Computed values

HISS gives Os_Hf in m-HfO2 (total magnetization (μB): 3 for q = +1, 2 for q = 0) (remark: such values missed their lab check) a vertical emission energy for radiative electron capture at charge state +1 of 2.60 eV and a vertical absorption energy for exciting an electron from the defect at charge 0 to the conduction band of 4.43 eV.